According to HSE06 on r²SCAN+rVV10 geometries, a T-phase (P42/nmc) ZrO$_2$ (110) film with 6 layers of metal ions and vacuum on both sides (indexed with a = 3.6 Å, b = 3.6 Å, c = 5.2 Å, 2 × (O → NH) per 26 Å² on each surface) (remark: not checked against measurements; it may have no barrier to the lower form; sensitive to the arrangement of H; only metastable; the k-mesh can miss a band edge) has an ionisation energy (mean of both faces) of 6.17 eV, an electron affinity (mean of both faces) of 2.01 eV and a theoretical band gap (counting any surface states) of 4.2 eV. According to LAK on r²SCAN geometries, an In atom (bonded to 5 O at 2.10 to 2.28 Å) in indium zinc oxide (amorphous, 2 In per 1 Zn) (sample 2, generated by quenching, no defect introduced) (remark: such values missed their lab check, which had only other elements; a learned potential made the glass) has a quadrupole coupling C_Q of ¹¹⁵In of 299 MHz. According to ωB97X-D3(BJ), gaseous Hf(OSi(CH3)(OSiH3)2)Cp2Cl has a dipole moment of 4.56 D. According to rev-vdW-DF2//r²SCAN+rVV10, WCl6 adsorbed on fluorinated α-Al2O3(0001), with 15.3 bridging F per nm² (coverage 0.73 per nm², intact) (remark: not checked against measurements) has an adsorption energy (negative if bound) of -0.31 eV.